DFT results

## NaBi5O8 in P-1
r²SCAN results
remark: no self-trapped carrier was found
electron self-trapping energy: 0.00 eV

## magnesium hafnate in R-3
r²SCAN results
electron self-trapping energy: 0.70 eV
electron polaron level below the CBM: 1.99 eV
self-trapping energy EST of an electron polaron on a metal or metalloid atom: 0.70 eV